## X2-Sc2SiO5
r²SCAN results
electron effective mass along the b axis: 2.5 m_e
electron effective mass m_e* along the c direction: 2.7 m_e

## rhombohedral La2RhIr3 (No. 166)
r²SCAN results
remark: metallic, and in good metals electrons carry most of the heat
B/G: 2.87
longitudinal speed of sound: 4.30 km s⁻¹
v_t: 2.10 km s⁻¹
mean sound velocity v_m: 2.36 km s⁻¹
θ_D: 263 K
minimum lattice thermal conductivity κ_min: 0.66 W/mK